First-principles data

At the r²SCAN+rVV10 level, a free-standing (110) film of 6 cation layers cut from rutile (P42/mnm) TiO2 (2×1 cell, bare, doped with 2 N for O and 1 O vacancy per 38 Å² cell, dopants in the second cation layer) (remark: this method missed its lab check) shows a dopant segregation energy ΔE$_{seg}$ from the middle of the film (negative when favoured) of -0.003 eV per N.